unsupported (100) nanosheet of 6 cation layers taken from the θ polymorph of Al2O3 (C2/m), 1 O removed per face with 2 Cl added for each, per 33 Å² cell, 2×1 periodicity, orientation indexed to a = 11.8 Å, b = 2.9 Å, c = 5.6 Å
functional: r2SCAN+rVV10
remark: not checked against measurements; the k-mesh can miss a band edge
electron affinity (from the bulk band edge, mean of both faces): 4.02 eV